Computed values

## MgHg3ZnTe5 (Cm), I_Te (site 3 of 5), on 1 of 15 sublattice sites
DFT-LDA results
theoretical electronic gap between occupied and empty levels: 0.000 eV

## TaRuRhNi (Pmmm), Pt substituting for Ru, 1 in 8
HSE06 hybrid DFT results
DOS near E_F (about ±0.4 eV): 0.505 states/eV per atom